DFT results

DFT (r2SCAN) run on (2 2 1)-oriented BiMg2O6P surface [Cmcm], top layer O, then O finished: filled surface-state position with respect to the VB maximum = 0.63 eV, unoccupied surface-state depth (E_c − E_ss) = 0.15 eV, isotropic part of the surface stress tensor (positive for tension) = 1.0 N/m
DFT (r2SCAN) run on rubidium fluoroberyllate (Rb2BeF4) [Pnma], (0 0 1)-oriented surface, top layer Rb, then 2 F finished: filled surface-state position with respect to the VB maximum = 0.20 eV, isotropic part of the surface stress tensor (positive for tension) = 0.2 N/m
DFT (r2SCAN) run on anhydrous magnesium perchlorate (Mg(ClO4)2) [P21/c], (0 0 1)-oriented surface, top layer a half-occupied layer of O, then a half-occupied layer of O, a half-occupied layer of Cl, a half-occupied layer of O, a half-occupied layer of O and Mg finished: filled surface-state position with respect to the VB maximum = 0.12 eV, isotropic part of the surface stress tensor (positive for tension) = 0.3 N/m
DFT (r2SCAN) run on trilead bis(orthophosphate) (Pb3(PO4)2) [C2/c], (1 1 -1)-oriented surface, top layer O, then PbO3 finished: filled surface-state position with respect to the VB maximum = 0.11 eV, isotropic part of the surface stress tensor (positive for tension) = 0.5 N/m
DFT (r2SCAN) run on (1 1 0)-oriented half-Heusler RuNbSb surface, top layer RuNbSb, then RuNbSb finished: filled surface-state position with respect to the VB maximum = 0.11 eV, unoccupied surface-state depth (E_c − E_ss) = 0.32 eV, isotropic part of the surface stress tensor (positive for tension) = 2.1 N/m
DFT (r2SCAN) run on K2CuCl4·2H2O [P42/mnm], (100) surface, ending in 2 Cl over 2 H finished: filled surface-state position with respect to the VB maximum = 0.27 eV, isotropic part of the surface stress tensor (positive for tension) = 0.1 N/m
DFT (r2SCAN) run on (1 0 0)-oriented CuSrSbOSe2 surface [P21/m], top layer Se, then Sb finished: filled surface-state position with respect to the VB maximum = 0.44 eV, isotropic part of the surface stress tensor (positive for tension) = -0.1 N/m
DFT (r2SCAN) run on LiRuF6 [R-3], (0001) surface, ending in half a plane of Li over 3 F finished: filled surface-state position with respect to the VB maximum = 0.32 eV, unoccupied surface-state depth (E_c − E_ss) = 0.10 eV, isotropic part of the surface stress tensor (positive for tension) = -0.1 N/m
r2SCAN+U run on (2 1 1)-oriented α-manganese(IV) fluoride surface, top layer F, then F and 3 F finished: filled surface-state position with respect to the VB maximum = 0.46 eV, unoccupied surface-state depth (E_c − E_ss) = 0.50 eV, isotropic part of the surface stress tensor (positive for tension) = -0.4 N/m
DFT (r2SCAN) run on ZrCuSiAs-type LaMnAsO [P4/nmm], (100) surface, ending in LaMnAsO over LaMnAsO finished: filled surface-state position with respect to the VB maximum = 0.24 eV, isotropic part of the surface stress tensor (positive for tension) = -0.1 N/m
r2SCAN+rVV10 run on C8H2Mn2O6 [R-3], (02-21) surface, ending in half a plane of O over O, half a plane of O, C, H, Mn, HO, Mn, HC, O, C, C2O2, 2 C, MnC, C, O, CO, 2 C, 2 C, CO, O, C, MnC, 2 C, C2O2, C, O, HC, Mn, HO, Mn, H, C, 2 O, O, O, 2 O and C finished: filled surface-state position with respect to the VB maximum = 0.38 eV, unoccupied surface-state depth (E_c − E_ss) = 0.30 eV, isotropic part of the surface stress tensor (positive for tension) = 0.3 N/m
DFT (r2SCAN) run on (1 0 0)-oriented TiNaRb3O4 surface [P21/c], top layer Rb, then O finished: filled surface-state position with respect to the VB maximum = 0.10 eV, isotropic part of the surface stress tensor (positive for tension) = 0.4 N/m
r2SCAN+rVV10 run on SrMg2As2 [P-3m1], (10-12) surface, ending in As over Mg finished: filled surface-state position with respect to the VB maximum = 0.15 eV, isotropic part of the surface stress tensor (positive for tension) = 0.1 N/m
DFT (r2SCAN) run on gugiaite (BeCa2Si2O7), (1 0 1)-oriented surface, top layer O, then Ca, 2 O, Si and BeO finished: filled surface-state position with respect to the VB maximum = 0.72 eV, unoccupied surface-state depth (E_c − E_ss) = 0.31 eV, isotropic part of the surface stress tensor (positive for tension) = 0.6 N/m
r2SCAN+rVV10 run on Mg3CdSe4 [P-43m], (210) surface, ending in half a plane of Mg over 2 Se finished: filled surface-state position with respect to the VB maximum = 0.45 eV, isotropic part of the surface stress tensor (positive for tension) = 0.4 N/m
r2SCAN+U run on vanadium fluorophosphate (V(PO4)F) [P-1], (0 1 1)-oriented surface, top layer O, then F and PO finished: filled surface-state position with respect to the VB maximum = 0.15 eV, isotropic part of the surface stress tensor (positive for tension) = 1.6 N/m
DFT (r2SCAN) run on Rh2O3 [Pbcn], (100) surface, ending in O over Rh finished: filled surface-state position with respect to the VB maximum = 0.17 eV, isotropic part of the surface stress tensor (positive for tension) = -0.4 N/m
r2SCAN+rVV10 run on (1 0 1)-oriented cristobalite-like germanium(IV) selenide surface [I-42d], top layer a half-occupied layer of Se, then Se and Ge finished: filled surface-state position with respect to the VB maximum = 0.16 eV, unoccupied surface-state depth (E_c − E_ss) = 0.11 eV, isotropic part of the surface stress tensor (positive for tension) = -0.3 N/m
DFT (r2SCAN) run on (1 0 -1)-oriented Cs2RbCoC6N6 surface [P21/c], top layer N (out of CN2), then CN (out of CN2) and N finished: filled surface-state position with respect to the VB maximum = 0.47 eV, isotropic part of the surface stress tensor (positive for tension) = -0.2 N/m
DFT (r2SCAN) run on SrSiN2 [P21/c], (010) surface, ending in Sr over N finished: filled surface-state position with respect to the VB maximum = 0.13 eV, unoccupied surface-state depth (E_c − E_ss) = 0.70 eV, isotropic part of the surface stress tensor (positive for tension) = 0.4 N/m
r2SCAN+rVV10 run on (1 1 0)-oriented half-Heusler RhThSb surface, top layer RhThSb, then RhThSb finished: filled surface-state position with respect to the VB maximum = 0.20 eV, unoccupied surface-state depth (E_c − E_ss) = 0.30 eV, isotropic part of the surface stress tensor (positive for tension) = 1.6 N/m
DFT (r2SCAN) run on kyanite (Al2SiO5) [P-1], (100) surface, ending in O (out of AlO) over Al (out of AlO) and O finished: filled surface-state position with respect to the VB maximum = 0.60 eV, unoccupied surface-state depth (E_c − E_ss) = 0.74 eV, isotropic part of the surface stress tensor (positive for tension) = -0.9 N/m
DFT (r2SCAN) run on (1 0 -2)-oriented CuAlO5As surface [P21/c], top layer O, then O finished: filled surface-state position with respect to the VB maximum = 0.64 eV, unoccupied surface-state depth (E_c − E_ss) = 0.50 eV, isotropic part of the surface stress tensor (positive for tension) = 0.5 N/m
DFT (r2SCAN) run on lithium indium double tungstate (LiInW2O8) [C2/c], (1 1 0)-oriented surface, top layer O, then O finished: filled surface-state position with respect to the VB maximum = 0.27 eV, isotropic part of the surface stress tensor (positive for tension) = 1.0 N/m